Simulation summary

compound, symmetry, system, method, remark, result
non-crystalline Ga-Zn oxide of metal composition Ga:Zn = 1:1, -, "O atom (neighbours Ga at 1.83 Å (which has 4 O), Ga at 1.84 Å (4 O), Ga at 1.93 Å (4 O); 3.35 Å from the defect) at an O vacancy holding one H (charge +1; as H on metal; the missing O was bonded to 1 Ga and 2 Zn; nearest metals Zn at 1.7 Å, Zn at 2.0 Å, Ga at 2.9 Å, Ga at 3.0 Å and Ga at 3.4 Å)", LAK ΔSCF on r²SCAN geometries, "not checked against measurements; a learned potential made the glass; without the cell's charged background, about 0.2 eV higher per unit of positive charge", "E_B(O 1s) − ⟨E_B(O 1s, defect-free film)⟩ 0.59 eV"
(-111)-oriented monoclinic HfO₂ with a bare surface, -, "band of the rock of CH3 bonded to Si (mixed with the antisymmetric Si-C stretch of CH3 bonded to Si; the 3rd highest in wavenumber of 3 such; one mode per cell) at the reacting site after the step SiMe2(NMe2)2 → SiMe2(NMe2)* + NMe2*, in-plane cell area of 1.3 nm²", rev-vdW-DF2, such values missed their lab check in r2SCAN+rVV10; the product may have lower forms, harmonic wavenumber 668 cm-1
non-crystalline In-Zn oxide of metal composition In:Zn = 1:5, -, "Zn atom (bonded to 5 O; 3.59 Å from the defect) at an O vacancy holding one H (charge -1; as H on metal; the missing O was bonded to 1 In and 3 Zn; nearest metals Zn at 1.8 Å, Zn at 2.0 Å, Zn at 2.2 Å, In at 2.7 Å and Zn at 3.0 Å)", DFT-r2SCAN, "such values missed their lab check; a learned potential made the glass; it may ionize in a larger cell; metals trap two of the electrons, and in HSE06 such forms are almost never as stable as charge +1; includes a lasting rearrangement of the glass", ⁶⁷Zn quadrupole coupling constant (C_Q) -20.3 MHz; asymmetry parameter η of the electric field gradient tensor 0.35
conversion of adsorbed NH₃ and adsorbed fluorine into adsorbed NH₂ and adsorbed HF on Pt(111), -, -, RPBE//rev-vdW-DF2, a lower minimum lies just before the saddle, ΔE‡ from the separately adsorbed reactants 0.43 eV
O vacancy near the amorphous HfO₂/amorphous SiO₂ interface (model 2), -, "5.3 Å into the amorphous SiO2 from interface 1, total charge 0, reaction: Si-Si + HF → Si-F + H-Si", r²SCAN + transition-state theory with a kT/h prefactor, one path at one site in one model; not checked against measurements, "log10 k_f (k_f in s⁻¹, ZPE-corrected) at 125 °C -0.9; log10 k_f (k_f in s⁻¹, ZPE-corrected) at 400 °C 5.0; log10 of the backward rate constant in s⁻¹, including ZPE correction, at 125 °C -28.6; log10 of the backward rate constant in s⁻¹, including ZPE correction, at 400 °C -11.4"
"fluorinated rutile SnO2(110), with 9.3 F per nm²", -, "top Sn atom (originally bonded to 5 O and 1 F) carrying 1 py (py = pyridine), 1.29 nm² cell", r²SCAN+rVV10, a state may be metastable; sensitive to the slab's thickness, Bader charge q of the tin atom 2.55 e; Σq_Bader over the ligands 0.22 e; outward shift of the Sn atom 0.14 Å; bond length from the Sn atom to its nearest bonded surface atom 2.01 Å; number of remaining Sn–surface bonds 5
hydroxylated hexagonal La₂O₃(0001) (10.0 OH/nm²), -, "O atom (in CHO2; bonded to C, and to La of the surface; accepting 3 H bonds from O) of reacted HCOOH (split into CHO2 (on La) and H (on O)), θ = 0.83 nm⁻²", r²SCAN on r²SCAN+rVV10 geometries, "one of several forms of this termination; the surface is metastable, as it has a lower form; other products may be lower; a little less sure, as it converged slowly", "Bader charge on O in the core-hole state, including the charge of the hole -0.74 e; Bader electrons gained by the adsorbate upon core-hole creation (overestimates the charge transfer) 0.15"
quartz (SiO₂), No. 154, "(S_{O}–F_{O}) defect complex, μ_tot(q = 0) = 1 μB, μ_tot(q = -1) = 0 μB, q = 0 in a metastable atomic configuration", HISS, "it has rearranged away from the named sites; one charge is never the lowest (negative U); other motions may carry the capture; the carrier moves to other atoms on the way, and a lower barrier may exist; one vibration describes it poorly; such barriers missed their lab check, and real ones can be far lower", Marcus activation energy for hole capture by the defect in charge state -1 0.50 eV
gas-phase abstraction Rh(EtCp)(chd) + OH → Rh(cyclo[C(CHCH3)CHCHCHCH])(chd) + H2O, -, "chd: 1,3-cyclohexadiene", transition-state theory with Eckart tunneling on ωB97M-V//ωB97X-D3(BJ), "not checked against measurements; a lower saddle may exist; overstated, as the saddle lies below the reactants", "log10 per-collision reaction probability (HPL, 100 °C) -3.2; log10 per-collision reaction probability (HPL, 200 °C) -3.3; log10 per-collision reaction probability (HPL, 300 °C) -3.4; log10 per-collision reaction probability (HPL, 400 °C) -3.4"
the reaction Si3H8* → SiH3SiH2SiH2* + H* on Si-terminated TaSi2(10-12) precovered with 3.9 N(CH3)2 per nm², -, 1.53 nm² cell, r²SCAN+rVV10//rev-vdW-DF2, "the same calculation in rev-vdW-DF2 missed its lab check on clean surfaces' barriers; an adsorbed state may be short-lived; it may split as it lands; the surface itself rearranges; the layer rearranges into a higher form than its reference, and a lower one may exist", barrier height from the adsorbed reactant to the transition state 0.27 eV
Mo3Si, Pm-3n, "S trapped at a vacancy of Mo, S next to 6 Mo and 3 Si, including the vacancy's formation, S taken from H2S with release of H2, removed Mo referred to the pure element", PBEsol on rescaled r²SCAN geometries, not checked against measurements, solution energy E_sol excluding zero-point energy 1.94 eV; energy of solution corrected for zero-point vibrations using r2SCAN frequencies 1.85 eV
WSi2, I4/mmm, Pd migration by the interstitial mechanism, optB86b-vdW on r²SCAN geometries, not checked against measurements; may not be converged with the cell's size, "solution energy at the highest saddle point, relative to bulk Pd 7.25 eV"
amorphous In-Ga-Zn oxide (In:Ga:Zn = 3:1:1), -, "Zn atom (bonded to 4 O; 3.77 Å from the defect) at an O vacancy holding one H (charge +1; as H on metal; the missing O was bonded to 2 In and 1 Ga; nearest metals Ga at 1.8 Å, In at 2.1 Å, In at 2.6 Å, In at 3.2 Å and In at 3.7 Å)", DFT-r2SCAN, such values missed their lab check; a learned potential made the glass, ⁶⁷Zn quadrupole coupling constant (C_Q) 32.0 MHz; asymmetry parameter η of the electric field gradient tensor 0.34
InP, -, "(Vac_{P}–S_{P}) defect complex, in the energetically most favorable arrangement on its migration route", DFT-HSE06, the pair may not be bound; the same calculation in r2SCAN missed its lab check, "P_min (q = +2, E_F at VBM), lowest principal value of the elastic dipole tensor P_ij (P > 0 for expansion) -6.3 eV; second-largest principal value of the elastic dipole tensor P_ij at q = +2 with the Fermi level at the valence band edge (positive sign for expansion) 0.4 eV; P_1 in the +2 charge state for E_F = E_v (elastic dipole principal values ordered P_1 ≥ P_2 ≥ P_3, positive for dilatation of the crystal) 2.6 eV"
V_As close to the interface of Al₂O₃ and As-terminated In₀.₅Ga₀.₅As(001), -, "interface 1, upper (001) surface of In₀.₅Ga₀.₅As, As-terminated, adjoining Al₂O₃: site 3.8 Å within In₀.₅Ga₀.₅As, bonded to 2 Ga + 2 In", DFT-HSE06, one site in one model; a metastable level; the defect moves or rebonds away from this site; includes a wider rearrangement of the stack; not converged with the cell's size; this method missed its lab check; includes rebonding, vertical CTL from q = -2 to q = -3 with respect to the In₀.₅Ga₀.₅As VBM 0.87 eV; E_relax after vertical transition (-2 → -3) 0.56 eV; vertical CTL from q = -3 to q = -2 with respect to the In₀.₅Ga₀.₅As VBM 0.07 eV; E_relax after vertical transition (-3 → -2) 0.24 eV; ΔQ between the relaxed geometries of charge states -2 and -3 37.3 amu^½ Å
Se-substitutional As in freestanding ML 1T-HfSe₂, -, -, rev-vdW-DF2, depends on the cell's size; not checked against measurements, neutral formation energy referenced to solid As and solid Se 2.02 eV
amorphous In-Ga-Zn oxide (In:Ga:Zn = 5:1:3), -, "O atom (bonded to 2 In and 2 Zn; 3.05 Å from the defect) at an O vacancy holding two H (charge +2; as one H on metal and a hydroxyl; the missing O was bonded to 2 In and 2 Zn; nearest metals In at 1.9 Å, Zn at 2.1 Å, Zn at 2.2 Å, In at 2.6 Å and Zn at 3.7 Å)", HSE06 on r²SCAN geometries, such values missed their lab check; a learned potential made the glass, ¹⁷O quadrupolar coupling constant C_Q 2.76 MHz
isolated Cr adatom at the A step of stepped Ru(0001) (square microfacet), -, -, DFT-PBEsol, functionals disagree on its spin, shortest distance to an Ru atom at the bottom of the step 2.37 Å; net Bader charge at the bottom of the step 0.62 e; absolute Hirshfeld spin magnetic moment at the base of the step 2.21 μ_B
missing O atom near the interface of a GeO₂ film on Ge(001), -, "2.1 Å into the amorphous GeO2 from interface 1, total charge 0, reaction: Ge-Ge + H2O → Ge-OH + H-Ge", RPBE, one path at one site in one model; r2SCAN's zero-point terms may not suit the hybrids; not checked against measurements, "E_TS − E(site⁰) − E(H₂O, gas) 2.18 eV"
"nitrogen dangling bond with two Si neighbours and one Ga neighbour plus an added F atom, near the interface of Si₃N₄ grown on the polar faces of Al₀.₂₅Ga₀.₇₅N", -, "a-Si₃N₄, 1.4 Å from interface 1 on metal-polar Al₀.₂₅Ga₀.₇₅N(0001)", DFT-HSE06, one site in one model; a lower structure may be missing; the passivant doesn't stay bonded at the defect; the defect moves or rebonds away from this site; this method missed its lab check, thermodynamic charge transition level ε(-1/-2) referenced to the Al₀.₂₅Ga₀.₇₅N valence band maximum 2.71 eV
"Si-doped layered hexagonal Zn₀.₆₇Mg₀.₃₃O with charge-compensating cation vacancies (Si on 4.17%, vacancies on 4.17% of cation sites), layers held flat", -, "unstressed, disorder represented by a single Zn₂₈Mg₁₆Si₂O₄₈ quasirandom cell", DFT-PBEsol, the same calculation in HSE06 missed its lab check, calculated energy gap (counting any defect levels) 1.3 eV
perovskite CaTiO₃ with 4 Ca replaced by Bi and 4 Ti by Sc in a supercell of 8 formula units, -, "one SQS, stress-free, space group Cc, pseudocubic axes a ≤ b ≤ c, single domain at 0 K and fixed strain", DFT (LDA), "the same calculation in r2SCAN+rVV10 missed its lab check; the perovskite cell's tilts and polarity may come from its cation order; the cell is polar, so this may be a frozen ferroelectric's response; r2SCAN+rVV10 overestimates undoped CaTiO3's permittivity", lowest principal value of the static dielectric constant κ 45.9; intermediate principal static dielectric constant 46.0; largest eigenvalue of the static dielectric tensor 55.9
a-InGaZnO (In:Ga:Zn = 3:2:1), -, "In atom (bonded to 6 O; 2.92 Å from the defect) at an O vacancy (charge +2; the missing O was bonded to 4 In; nearest metals In at 2.3 Å, In at 2.5 Å, In at 2.6 Å, In at 2.9 Å and In at 3.2 Å)", HSE06 on r²SCAN geometries, "such values missed their lab check, which had only other elements; a learned potential made the glass", ¹¹⁵In nuclear quadrupole coupling constant (C_Q) 209 MHz
W2N, I41/amd, "free-standing 0.48 nm diameter [001] nanowire, 12 atoms per repeat, as W8N4, 300 K, current along the wire", PBEsol on rescaled r²SCAN geometries, "not checked against measurements; functionals differ widely on its moments; gapped, so only thermal carriers conduct and the value is very unsure", "ballistic conductance G_b 0.873 G₀; Sharvin conductance per unit area 0.370 ×10¹⁵ S/m²; (G_bal/A)/(G_bal/A)_bulk 0.497; relative conductivity σ/σ_bulk (constant-τ approximation, same τ for both) 0.151; fraction of the ballistic conductance carried by the more conductive spin channel 50 %"